Q: What does DFT-r2SCAN give for PtCo8 (#139)?
A: The net magnetic moment μ is 1.7 Bohr magnetons per atom.

Q: What does r2SCAN+rVV10 give for the (100) surface plane of Ta6CrRu (#139) (t_film = 4.5 Å)?
A: The N(E) within ~0.2 eV of E_F is 1.296 states/eV per atom.

Q: What does DFT-PBEsol give for Mn2VCo6Ge3 (#71)?
A: The ΔH_mix relative to MnCo2Ge (Fm-3m) and VCo2Ge (Fm-3m) is -4.082 meV atom⁻¹, the polycrystalline Poisson's ratio ν (Hill average) is 0.311, the polycrystalline longitudinal sound velocity is 6.276 km s⁻¹, the isotropic aggregate V_S is 3.288 km s⁻¹ and the Debye temperature from elastic constants is 486.4 K.

Q: What does r2SCAN+rVV10 give for the (110) surface of MnRu2Sn (Fm-3m) (8.7 Å film) (remark: not the ground state)?
A: The N(E) within ~0.2 eV of E_F is 0.837 states/eV per atom, the degree of spin polarisation around E_F is 51.42 % and the maximum site-projected spin moment is 3.978 μB.

Q: What does PET-OMat-S (machine-learned potential) give for the v_Se^0 defect (next to 6 Pb) in Pb2CdSe3 (#164) (supercell size: 24 atoms, reference: pure elements)?
A: The ΔE_f is 2.1 eV.

Q: What does rVV10 give for a free-standing 2D crystal of Pb2GeBr6 (#162) (thickness of 4 layers)?
A: The m_h* (harmonic average over directions) is 1.302 m_e.

Task: estimate the AM05 result for Mg3Y2Lu2Co2 (#10).
Answer: N(E) within ~0.4 eV of E_F 0.896 states/eV per atom

Task: estimate the DFT-PBEsol result for the v_Ga^0 defect in BaGa (#139) (in the barium-rich limit, using a cell of 64 atoms).
Answer: ΔE_f 0.4 eV